Calculated properties

Crystal	Symmetry	Case	Functional	Remark	Result
one Pt atom on free-standing monolayer h-BN with a single N vacancy	-	-	RPBE on r2SCAN+rVV10 geometries	the same calculation in r2SCAN+rVV10 missed its lab check	binding energy (at its deepest site, against the free atom, positive if bound) 6.20 eV; energy relative to the free atom (at the transition state for passing through) -2.06 eV; energy relative to an adatom on the pristine sheet (at its deepest site) -5.17 eV; energy relative to an adatom on the pristine sheet (at the transition state for passing through) -1.03 eV
clean Cu(111) surface	-	reaction Ru(EtCp)2 → C14H17Ru* + H* (by C-H scission; Ru(EtCp)2 = bis(ethylcyclopentadienyl)ruthenium) at a full inhibitor layer of 1,3-dimethylimidazol-2-ylidene (bound by IMe → C5H7N2* + ½ H2; 3.4 per nm²), cell footprint 1.48 nm²	rev-vdW-DF2//r2SCAN+rVV10	not checked against measurements; an unconfirmed saddle; the inhibitors move aside, over an unknown barrier	transition-state energy (relative to the separated reactants) 2.04 eV; activation barrier (from the adsorbed state) 2.65 eV; shift of the transition-state energy by the inhibitor (inhibited less uninhibited surface, each at its best site) 1.70 eV
hexagonal CdS	-	point defect Mg(i), best-case growth conditions for incorporation, μ_Mg = -1.83 eV with the elemental standard state as zero	r2SCAN+rVV10 with HSE06 band edges + a hydrogenic model with r2SCAN's band mass	a lower state may be missing; not checked against measurements	formation energy with Fermi level at valence band top (charge +1) 0.64 eV; formation energy with Fermi level at valence band top (charge 0) 2.83 eV
the gas-phase dissociative electron attachment e⁻ + GaMe2(CH2tBu) → GaMe(CH2tBu)⁻ + CH3	-	-	B2GP-PLYP-D3(BJ)//ωB97X-D3(BJ)	not checked against measurements	thermochemical threshold energy at 0 K 2.12 eV
OH-covered Cu2O(100) (5.6 bridging OH per nm²), a model for native Cu oxide	-	reaction [C6H6N]* + Hf(NMe2)4 → NMe2* + [C6H6N]Hf(NMe2)3 (Hf(NMe2)4 = tetrakis(dimethylamido)hafnium) at a full inhibitor layer of aniline (bound by aniline + OH* → C6H6N* + H2O; 4.2 per nm²), cell footprint 1.43 nm²	r2SCAN+rVV10	not checked against measurements; a surface atom is drawn up, over an unknown barrier; an inhibitor lifts off the surface, over an unknown barrier; from a constrained structure, not a true saddle	transition-state energy (relative to the separated reactants) 3.05 eV; activation barrier (from the adsorbed state) 3.79 eV
SiF4* → SiF3* + F* on Ir(211)	-	-	RPBE//rev-vdW-DF2	not checked against measurements	reaction energy (each species adsorbed separately) 0.01 eV
amorphous SiO2 with 4.1 OH per 100 Å² of surface	-	reaction [C7H18NO2Si]* + Ru(tmm)(CO)3 → [C7H18NO2Si]Ru(tmm)(CO)2* + CO (Ru(tmm)(CO)3 = tricarbonyl(trimethylenemethane)ruthenium) at a full inhibitor layer of (3-aminopropyl)triethoxysilane (bound by APTES + H* → SiC7H18NO2* + C2H6O; 1.4 per nm²), 1.45 nm² supercell, gas pressure 10 Pa	transition-state theory on r2SCAN+rVV10	not checked against measurements; an unconfirmed saddle; one patch of a glass that a learned potential made; other bonds change too; the slab has a lower form; with estimated vibrations	Arrhenius activation energy of the reaction from the adsorbed state (250 °C) 1.63 eV; log10 of the prefactor of the reaction from the adsorbed state in s⁻¹ (250 °C) 11.9; log10 of the rate constant of the reaction from the adsorbed state in s⁻¹ (250 °C) -3.8; log10 of the reverse rate constant in s⁻¹ (250 °C) 5.4; log10 of the reaction probability per collision (250 °C) -16.3
adsorbate-free CoSi2(111) cut to expose an intact Si-Co-Si sandwich layer	-	N atom (bonded to 2 C and Si, and to Si of the surface; one of 2 alike) of intact adsorbed SiH(NMe2)3, surface concentration Γ = 0.91 nm⁻²	r2SCAN+rVV10	at best metastable, as a reacted form is lower	shortest bond length N-C 1.49 Å; longest bond length N-C 1.50 Å; bond length N-Si 1.81 Å; bond length N-Si (to the surface) 2.09 Å; height above the adsorbate-free surface's top heavy atom 2.1 Å
t-phase Hf0.5Zr0.5O2 (P42/nmc) with 6.25% Gd (cation-site basis) and 1.56% compensating O vacancies (O-site basis)	-	coherent with the (001) plane of the polar phase at 0% biaxial strain, in its own most stable orientation, one SQS supercell (Hf15Zr15Gd2O63)	DFT (LDA)	not checked against measurements	mean optical permittivity 5.29
amorphous In-Ga-Zn oxide (In:Ga:Zn = 2:1:2)	-	O atom (neighbours Ga at 1.87 Å (which has 4 O), Zn at 2.10 Å (4 O), In at 2.26 Å (5 O), In at 2.30 Å (4 O); 2.08 Å from the defect) at an O vacancy (charge +1; the missing O was bonded to 2 In and 1 Ga; nearest metals In at 1.7 Å, In at 2.1 Å, Ga at 2.1 Å, Ga at 3.2 Å and Zn at 3.4 Å)	DFT-r2SCAN	not checked against measurements; a learned potential made the glass; it may ionize in a larger cell; this form is never the stable one in HSE06	isotropic ¹⁷O hyperfine coupling -67.7 MHz; principal ¹⁷O hyperfine value (smallest in size) -56.7 MHz; principal ¹⁷O hyperfine value (middle in size) -57.0 MHz; principal ¹⁷O hyperfine value (largest in size) -89.4 MHz
anatase (TiO2)	-	H(i)-V(O) associate, charge +1, atom: Ti with 6 O at 1.91 to 2.02 Å, 4.3 Å from the defect	r2SCAN ΔSCF	such values missed their lab check, which had only other elements; the H fills the vacancy	core-level Ti 2p binding-energy shift (relative to the perfect crystal) 0.17 eV; initial-state part of the Ti 2p shift (relative to the perfect crystal) 0.20 eV; final-state (screening) part of the Ti 2p shift (relative to the perfect crystal) -0.03 eV
inward diffusion of O at the Rh(111) surface	-	1.8 O atoms/nm², from its most stable site up to 2.15 Å deep to that 2.15 to 4.3 Å deep	BEEF-vdW on rescaled rev-vdW-DF2 geometries	-	overall barrier (without zero-point energy) 2.09 eV
Ta	Im-3m	Mn on Ta's site at the coherent twin boundary on (112), after sliding sideways from the ideal structure	RPBE on r2SCAN geometries	not checked against measurements; the reference site may not be converged; this method finds another magnetic state	segregation energy (on the site nearest the fault plane, negative if bound) 0.023 eV
Si	-	Ni(i)-Al(Si) associate, charge 0, spin 1/2, about Cs symmetry, nucleus: Ni with 5 Si at 2.31 to 2.38 Å and 1 Al at 2.36 Å, part of the defect and with the most spin	r2SCAN on HSE06 geometries	transition-metal guests' couplings missed their lab check; the orbital term is left out, and may be large	axial ⁶¹Ni hyperfine coupling b (A∥ = a + 2b) 24.5 MHz
monoclinic HfO2	P2_1/c	point defect V(Hf), charge -3, spin 1/2, about C1 symmetry, nucleus: Hf with 7 O at 2.03 to 2.28 Å, 2.05 Å from the atom with the most spin	PBEsol on HSE06 geometries	this charge is never the stable one	net spin on the atom (in its Voronoi cell) -0.010 electrons
EI fragmentation CoO(OH)2 + e⁻ → [OH]⁺ + CoO(OH) + 2e⁻ (gas phase)	-	-	r2SCAN-D4//ωB97X-D3(BJ)	not checked against measurements; the double hybrid and the other functionals disagree	thermochemical threshold energy at 0 K 15.81 eV